crystal; system; theory; remark; optical permittivity perpendicular to c; optical permittivity along c
In-doped wurtzite AlN with In on 8.33% of cation sites; (0001) film, +3% epitaxial strain, one Al44In4N48 SQS supercell; DFT-r2SCAN; the same calculation in r2SCAN+rVV10 missed its lab check; 4.48; 4.60